First-principles data

Compound; Symmetry; Case; Method; Remark; Result
Zn/V co-substituted wurtzite AlN with cation-site fractions of 25% Zn and 12.5% V; -; no applied stress, one SQS realization with cell contents Al30Zn12V6N48; HSE06; the same calculation in r2SCAN+rVV10 missed its lab check; kt2 (electromechanical coupling) 4.4 %
TiN(111), with a full layer of O in the places of the next N, and H on one O in three versus amorphous HfO2 with 6.7 OH per nm²; -; "initial uptake of MoO2Cl2 after the inhibitor butylphosphonic acid (100 Pa; a layer with a one-molecule gap in each cell wherever it stays), precursor at 10 Pa"; transition-state theory on rev-vdW-DF2//r2SCAN+rVV10 (no better than guessing on published processes); "this method missed its lab check on sticking probabilities; first steps on ideal surfaces, not a film's selectivity; one patch of a glass that a learned potential made; the limits are for a further step that takes 1 s or no time; this approach missed its lab check on selectivity; uptake on HfO2 is rough; uptake on oxidised TiN is rough"; "lower-bound estimate of the decadic logarithm of the uptake-rate ratio of oxidised TiN to HfO2 at 250 °C -1.7; lower-bound estimate of the decadic logarithm of the uptake-rate ratio of oxidised TiN to HfO2 at 400 °C -1.3; lower-bound estimate of the decadic logarithm of the uptake-rate ratio of oxidised TiN to HfO2 at 550 °C -1.0; upper bound on log10(r_ox-TiN/r_HfO2) at 250 °C 5.0; upper bound on log10(r_ox-TiN/r_HfO2) at 400 °C 5.0; upper bound on log10(r_ox-TiN/r_HfO2) at 550 °C 4.9"
interstitial H near the interface of amorphous SiO2 on amorphous InGaZnO4; -; 0.6 Å into the amorphous InGaZnO4 from interface 2, bonded to 1 O at charge +1, bonded to 1 O at charge -1, Fermi level at the VBM of amorphous InGaZnO4, against H2 molecules; r²SCAN; "one site in one model; the H stays a proton, with its electrons on the stack's own atoms; its depth differs with its charge; not checked against measurements"; formation energy, charge state -1 2.53 eV
isolated slab with 6 metal-atom layers built from bulk P21/c Hf0.5Zr0.5O2 in the (001) orientation; -; Hf/Zr in alternate layers, double-sided adsorption, 2 HCl per side, cell area 27 Å²; HSE06 on r2SCAN+rVV10 geometries; not checked against measurements; "specific surface energy (mean of both faces, relative to the crystal and free HCl at 0 K) -0.06 J/m²; E_form from bulk monoclinic P21/c and free molecular HCl at 0 K -16.6 meV per cation; energy of the parent bulk crystal relative to the bulk monoclinic (P21/c) phase 0.1 meV per cation; [E(slab + n HCl) − E(bare slab) − n E(HCl)]/n -1.329 eV"
isolated Sc⁰–Hf⁰ atom pair; -; lowest-lying state found, unrestricted orbitals; scalar-relativistic r2SCAN; -; "excess of α over β electrons at an interatomic distance of 0.7 Å 1; excess of α over β electrons at an interatomic distance of 0.8 Å 3; excess of α over β electrons at an interatomic distance of 0.9 Å 3; excess of α over β electrons at an interatomic distance of 1 Å 1; excess of α over β electrons at an interatomic distance of 1.1 Å 3; excess of α over β electrons at an interatomic distance of 1.2 Å 3"
NHNH* on Ru(0001); -; -; detailed balance with unit sticking on r2SCAN+rVV10//rev-vdW-DF2; the same calculation in rev-vdW-DF2 missed its lab check on binding energies; "log10 of the desorption rate constant in s⁻¹ at 200 °C -12.4; log10 of the desorption rate constant in s⁻¹ at 300 °C -7.2; log10 of the desorption rate constant in s⁻¹ at 400 °C -3.6"
amorphous As2Se3; -; reaction As-As + H2O → As-OH + H-As of one molecule with one As-As bond, at one 2.55 Å bond picked as typical, with the attacked As bonded to 2 Se and 1 As, and the leaving As to 2 Se and 1 As at angles of 101° and 103° to the bond; r2SCAN+rVV10; "barely checked against measurements; a learned potential made the glass; probably about 0.2 eV too low, to judge by coupled cluster on molecules; the attacked bond doesn't fully break"; "TS energy (relative to the isolated molecule and bare glass) 1.87 eV; E_act with respect to the molecule's most favorable state next to the bond 2.52 eV"
O vacancy near the interface of a Hf0.5Zr0.5O2 and SiO2 bilayer on Si(001), Hf0.5Zr0.5O2 outermost; -; 0.9 Å into the amorphous Hf0.5Zr0.5O2 from interface 3, the second interface of SiO2 with Hf0.5Zr0.5O2, at a site bonded to 1 Si + 2 Zr; HSE06; "one site in one model; one charge is only metastable; the glass itself may hold the carrier; includes a wider rearrangement of the stack; not converged with the cell's size; a lower structure may be missing; this method missed its lab check; includes rebonding"; mass-weighted distortion ΔQ (+2/+1) 19.5 amu^½ Å
low-density a-InGaZnO4 (ρ = 5.24 g/cm³); -; "In atom (bonded to 5 O; 3.99 Å from the defect) at an O vacancy (charge +2; the missing O was bonded to 2 Ga and 1 Zn; nearest metals Zn at 2.3 Å, Ga at 2.5 Å, Ga at 2.7 Å, In at 3.3 Å and Ga at 3.8 Å)"; r²SCAN; "not checked against measurements; a learned potential made the glass; includes a lasting rearrangement of the glass; without the cell's charged background, about 0.2 eV higher per unit of positive charge; with the core hole its sign may differ"; "initial-state ΔBE(In 1s) vs. the In mean in the defect-free film -0.01 eV; initial-state contribution to the In 1s binding energy shift, referenced to the same atom with no defect present 0.10 eV"
Al2Ca; Fd-3m; V(Al) center; r²SCAN; -; Ω_rel (supercell size: 96 sites) -0.4 Å3
amorphous In-Ga-Zn oxide (In:Ga:Zn = 3:2:1); -; O atom (bonded to 1 In, 1 Ga and 1 Zn at 1.82 to 2.07 Å), defect-free, quenched sample 2; LAK on r2SCAN geometries; "such values missed their lab check; a learned potential made the glass"; ¹⁷O quadrupole coupling C_Q (eQV_zz/h) 3.45 MHz
gaseous [MgBr2]2; -; name: magnesium dibromide dimer; ωB97X-D3(BJ); -; "separation between the magnesium atoms 3.290 Å; shortest Mg–Br interatomic distance 2.320 Å"
CuAu-I ordered In0.5Ga0.5As; -; H(i)-V(Ga), ordered alloy, lowest-energy configuration for each charge state; r²SCAN; not checked against measurements; "relaxation volume in charge state 0 -5.8 Å3; biaxial strain coefficient of the formation energy, (001) plane, tensile strain positive, charge state q = 0 10 meV/%; min. dE_f/dε over orientations (uniaxial stress ∥ [100], tetragonal cell, tensile ε > 0, q = 0) -13 meV/%; max. dE_f/dε over orientations (uniaxial stress ∥ [100], tetragonal cell, tensile ε > 0, q = 0) 23 meV/%"
a-In–Ga–Zn–O with cation ratio In:Ga:Zn = 2:1:2; -; "O atom (bonded to 1 In and 3 Zn; 2.84 Å from the defect) at interstitial H (charge -1; as a hydroxyl; nearest metals In at 2.6 Å, In at 2.6 Å, Zn at 2.7 Å, Zn at 2.8 Å and Zn at 3.0 Å)"; HSE06 on r2SCAN geometries; "such values missed their lab check; a learned potential made the glass; it may ionize in a larger cell; metals trap two of the electrons, and in HSE06 such forms are almost never as stable as charge +1; includes a lasting rearrangement of the glass"; ¹⁷O quadrupole coupling C_Q (eQV_zz/h) -3.27 MHz
the aqueous equilibrium [TaO(OH)4(H2O)]⁻ + C3H4O4 ⇌ [TaO(C3H2O4)(OH)2(H2O)]⁻ + 2 H2O; -; ligand, in any protonation state: malonate; ωB97M-V/C-PCM//B3LYP-D4 with no outer waters; not checked against measurements, and ωB97M-V/SMD's mean absolute error on binding constants is 8.1 log units; log10 equilibrium constant (25 °C) 12.7
an isolated pair of neutral Fe and Kr atoms; -; lowest electronic state found, relative to the separate atoms; scalar-relativistic CCSD(T); not checked against measurements; "E_int at R = 0.35 Å 4284.0 eV; E_int at R = 0.4 Å 2924.4 eV; E_int at R = 0.45 Å 2076.0 eV; E_int at R = 0.5 Å 1524.7 eV; E_int at R = 0.6 Å 860.2 eV; E_int at R = 0.7 Å 506.4 eV"
gas-phase reaction SbCl2(OtBu) → SbCl2 + OtBu; -; -; a collision-limit estimate on r2SCAN-D4//PBE0-D3(BJ); not checked against measurements; "log₁₀ of the upper-bound high-pressure-limit rate coefficient in s⁻¹ at 200 °C -12.1; log₁₀ of the upper-bound high-pressure-limit rate coefficient in s⁻¹ at 300 °C -6.6; log₁₀ of the upper-bound high-pressure-limit rate coefficient in s⁻¹ at 400 °C -2.7"
an isolated pair of neutral He and La atoms; -; lowest electronic state found, relative to the separate atoms; scalar-relativistic CCSD(T); not checked against measurements; "E_int at R = 0.1 Å 7567.6 eV; E_int at R = 0.125 Å 5247.3 eV; E_int at R = 0.15 Å 3847.7 eV; E_int at R = 0.2 Å 2284.5 eV; E_int at R = 0.25 Å 1450.2 eV; E_int at R = 0.3 Å 965.0 eV"
an isolated pair of neutral Au and Hg atoms; -; lowest electronic state found, relative to the separate atoms; scalar-relativistic CCSD(T); not checked against measurements; "E_int at R = 0.45 Å 8236.8 eV; E_int at R = 0.9 Å 605.5 eV; E_int at R = 1 Å 381.9 eV; E_int at R = 1.1 Å 247.4 eV; E_int at R = 1.3 Å 106.3 eV; E_int at R = 1.4 Å 70.22 eV"
(110) face of silicon in which every outermost atom carries one hydrogen atom; -; AsH3 adsorbed, 1.25 nm² supercell; transition-state theory on HSE06-D3(BJ)//r2SCAN+rVV10; not checked against measurements; "log10(k_des/s⁻¹) for molecular desorption at 150 °C 12.4; log10(k_des/s⁻¹) for molecular desorption at 250 °C 12.7; log10(k_des/s⁻¹) for molecular desorption at 350 °C 12.9; log10(k_des/s⁻¹) for molecular desorption at 450 °C 13.0"
Mo2N; I41/amd; freestanding (100) thin film (t = 0.64 nm), 3 ML, T = 300 K, I ∥ [010]; PBEsol on rescaled r2SCAN geometries; not checked against measurements; "ballistic-limit G/W (chemical potential shift Δμ = -0.2 eV) 5.42 G₀/nm; ballistic-limit G/W (chemical potential shift Δμ = -0.1 eV) 5.78 G₀/nm; ballistic-limit G/W (chemical potential shift Δμ = +0.1 eV) 4.15 G₀/nm; ballistic-limit G/W (chemical potential shift Δμ = +0.2 eV) 5.84 G₀/nm"
a-In–Ga–Zn–O with cation ratio In:Ga:Zn = 3:1:2; -; Zn atom (bonded to 4 O at 1.98 to 2.09 Å), pristine structure from quench run 1; LAK on r2SCAN geometries; "such values missed their lab check; a learned potential made the glass"; zinc-67 quadrupolar coupling C_Q 25.7 MHz
pristine MgO(100); -; "etch step *OH + *OH → *O + H2O(g) (H2O forming from OH and a neighbouring OH; once the site has reacted with 2 HCl), 1.41 nm² surface cell"; RPBE//r2SCAN+rVV10; "not checked against measurements; a higher saddle may lie on the way; the initial surface may have a lower form; the saddle covers only a later part of the step; the saddle covers only part of the step"; E_a,rev (from adsorbed products) 0.48 eV
gas-phase reaction LaCp2(SiH3) → LaCp2 + SiH3; -; -; r2SCAN-D4//PBE0-D3(BJ); not checked against measurements; reaction enthalpy for bond cleavage at 298 K 233.3 kJ/mol